Compound  Space group  Theory  Result
BaAl₄Se₇  Pc, monoclinic  r2SCAN meta-GGA  bulk modulus B0 32 GPa
wurtzite-stannite Cu₂MnGeS₄  -  HSE06 hybrid DFT  formation energy -0.65 eV atom⁻¹
GaGeO₃  P3̄1m, trigonal  G0W0 from r2SCAN, before the exciton  calculated QP gap Eg (G₀W₀, no e–h interaction) 4.76 eV
Ti3NiC  Cmcm  PBEsol+DMFT at 600 K with a fixed double counting, paramagnetic  Eg (DMFT, paramagnetic) 0.0 eV; DMFT quasiparticle mass enhancement m*/mb 1.17; DMFT-calculated electronic heat capacity coefficient per f.u. 10.8 mJ/(mol K²); maximum root-mean-square z component of the instantaneous local moment in DMFT 1.59 μ_B; maximum persistent local magnetic moment along one axis in the paramagnetic state (DMFT) 0.11 μ_B